According to r²SCAN on HSE06 geometries, a substitutional Pt impurity at the Al site in α-Al2O3 (R-3c, No. 167) (q = -2, S = 1/2, approximately C1 symmetry) (remark: this charge is never the stable one) has a total net spin on aluminum atoms of 0.02 electrons, a total net spin on oxygen atoms of 0.28 electrons and a total net spin on platinum atoms of 0.70 electrons.

According to DD-PBE0 on HSE06 geometries, a substitutional Ge impurity at the Al site neighboring an Al vacancy in AlN (q = 0, S = 1, approximate C1 symmetry) has a total net spin on aluminum atoms of 0.01 electrons, a total net spin on germanium atoms of 0.00 electrons and a total net spin on nitrogen atoms of 1.99 electrons.